Simulation summary

## zinc-blende GaP (F-43m), +0.5% biaxial strain in the (001) plane
PBE results
harmonic average of the effective mass of holes over crystal directions: 0.211 m_e
measured: unstrained GaP (F-43m): hole mass 0.6 m_e (weighted average)

## Ag (silver)
vdW-DF-cx results
average DOS within approximately ±0.4 eV of the Fermi level: 0.273 states/eV per atom

## CsO (cesium peroxide) (P6<sub>3</sub>/mmc)
PBEsol results
theoretical density: 5.046 g/cc
mean nearest-neighbour distance: 2.283 Å
unit-cell parameter a: 4.788 Å
length of lattice vector c: 9.872 Å
⟨d⟩ from the Cs site to its 6 NNs: 3.059 Å
measured: CsO (Immm): density 4.74 g/cm³ (powder, X-ray density)

## white tin (tin), (001) biaxial strain, ε<sub>∥</sub> = +2.4%, ε<sub>⊥</sub> = 0
r²SCAN results
wavenumber of the lowest-lying optical phonon at the Brillouin zone centre (negative if imaginary): 44.72 1/cm